First-principles data

(2×1)-reconstructed Si(100) surface with one Si–OH and one Si–H per dimer, all Si–OH on the same side of the row, surface O atom (bonded to H and Si, and to Al of the adsorbate; donating an H bond to O; level with the adsorbate-free surface's top heavy atom) beside intact adsorbed AlMe2(OiPr), θ = 0.85 nm⁻² / HSE06 ΔSCF on r2SCAN+rVV10 geometries (remark: its lab check passed, but had no case like this) / core-level O 1s binding energy (from the vacuum level of the adsorbate-free surface, calibrated to one measured line) 537.51 eV
non-crystalline SiO2 carrying 4.1 OH per nm² of surface, surface O atom (bonded to H and Si, and to Al of the adsorbate; donating an H bond to O; 1.5 Å below the adsorbate-free surface's top heavy atom) beside the adsorbed product of the step O-H* + O-AlMe(OiPr)* → (O)2Al(OiPr)* + CH4 (earlier: AlMe2(OiPr) monomer binds at O-H and loses Me as CH4), θ = 0.69 nm⁻² / r2SCAN ΔSCF on r2SCAN+rVV10 geometries (remark: its lab check passed, but had no case like this; one small patch, and a learned potential made the glass; the surface is metastable, as it has a lower form; the product may have lower forms) / core-level O 1s binding energy (from the vacuum level of the adsorbate-free surface, calibrated to one measured line) 539.55 eV / core-level O 1s binding-energy shift (relative to the substrate's own line) 1.34 eV / initial-state part of the O 1s shift (relative to the substrate's own line) 1.10 eV / final-state (screening) part of the O 1s shift (relative to the substrate's own line) 0.24 eV
non-crystalline Al2O3 carrying 7.2 OH per nm² of surface, surface O atom (bonded to H, and to Si of the adsorbate; donating an H bond to O; 0.1 Å below the adsorbate-free surface's top heavy atom) beside reacted SiBr4 (split into Br3HOSi (with OH from the slab, with no bond to the surface) and Br (on Al)), θ = 0.90 nm⁻² / PBEsol ΔSCF on r2SCAN+rVV10 geometries (remark: its lab check passed, but had no case like this; one small patch, and a learned potential made the glass; the surface is metastable, as it has a lower form; other products may be lower) / core-level O 1s binding energy (from the vacuum level of the adsorbate-free surface, calibrated to one measured line) 537.03 eV / core-level O 1s binding-energy shift (relative to the substrate's own line) 0.99 eV
non-crystalline InGaZnO4 carrying 6.9 OH per nm² of surface, surface O atom (bonded to H and Ga, and to Ti of the adsorbate; 0.9 Å below the adsorbate-free surface's top heavy atom) beside intact adsorbed Ti(NMe2)4, θ = 0.86 nm⁻² / r2SCAN ΔSCF on r2SCAN+rVV10 geometries (remark: its lab check passed, but had no case like this; one small patch, and a learned potential made the glass; the surface is metastable, as it has a lower form) / core-level O 1s binding energy (from the vacuum level of the adsorbate-free surface, calibrated to one measured line) 536.12 eV / core-level O 1s binding-energy shift (relative to the substrate's own line) 1.57 eV / initial-state part of the O 1s shift (relative to the substrate's own line) 0.54 eV / final-state (screening) part of the O 1s shift (relative to the substrate's own line) 1.03 eV
non-crystalline HfO2 carrying 6.7 OH per nm² of surface, surface O atom (bonded to 2 H and Hf; donating an H bond to O; 1.1 Å below the adsorbate-free surface's top heavy atom) beside intact adsorbed TaCl5, θ = 0.84 nm⁻² / HSE06 ΔSCF on r2SCAN+rVV10 geometries (remark: its lab check passed, but had no case like this; one small patch, and a learned potential made the glass; a bond of the surface opens) / core-level O 1s binding energy (from the vacuum level of the adsorbate-free surface, calibrated to one measured line) 538.10 eV / core-level O 1s binding-energy shift (relative to the substrate's own line) 3.75 eV
bare Ru(0001), O atom (in O3Ru; bonded to Ru) of the adsorbed product of the step RuO4 → RuO3* + O*, coverage 0.99 per nm² / PBEsol ΔSCF on r2SCAN+rVV10 geometries (remark: its lab check passed, but had no case like this; the product may have lower forms) / core-level O 1s binding energy (from the Fermi level, calibrated to one measured line) 529.67 eV
(0001) surface of β-Si3N4 with NH2 and NH coverages of 6.0 and 6.0 nm⁻², O atom (in C13H17HfO; bonded to C and Hf; accepting an H bond from N) of the adsorbed product of the step N-H* + Hf(MeCp)2Me(OMe) → N-Hf(MeCp)2(OMe)* + CH4, θ = 0.67 nm⁻² / PBEsol ΔSCF on r2SCAN+rVV10 geometries (remark: its lab check passed, but had no case like this; the product may have lower forms) / core-level O 1s binding energy (from the vacuum level of the adsorbate-free surface, calibrated to one measured line) 535.72 eV
gaseous tetramethoxotitanium (Ti(OMe)4), O atom (bonded to C and Ti; one of 4 alike), isolated-molecule calculation / PBEsol ΔSCF on r2SCAN+rVV10 geometries / core-level O 1s binding energy (from the vacuum level, calibrated to one measured line) 537.00 eV / core-level O 1s binding-energy shift (relative to O bonded to 2 H in gaseous H2O) -2.91 eV
bare (110) face of GaAs, O atom (in ClMoO2; bonded to Mo, and to Ga of the surface; one of 2 alike) of the adsorbed product of the step MoO2Cl2 → MoO2Cl* + Cl*, θ = 0.74 nm⁻² / r2SCAN ΔSCF on r2SCAN+rVV10 geometries (remark: its lab check passed, but had no case like this; the product may have lower forms; less sure, as electrons probably drifted into a level that the hole pulls down) / core-level O 1s binding energy (from the vacuum level of the adsorbate-free surface, calibrated to one measured line) 536.06 eV
hydroxylated monoclinic ZrO2(-111), with 4.5 bridging OH per nm², surface O atom (bonded to 3 Zr, and to Zr of the adsorbate; 0.9 Å below the adsorbate-free surface's top heavy atom) beside the adsorbed product of the step O-H* + Zr(NEtMe)4 → O-Zr(NEtMe)3* + HNEtMe, coverage 0.75 per nm² / PBEsol ΔSCF on r2SCAN+rVV10 geometries (remark: its lab check passed, but had no case like this; the product may have lower forms) / core-level O 1s binding energy (from the vacuum level of the adsorbate-free surface, calibrated to one measured line) 534.66 eV / core-level O 1s binding-energy shift (relative to the substrate's own line) -0.17 eV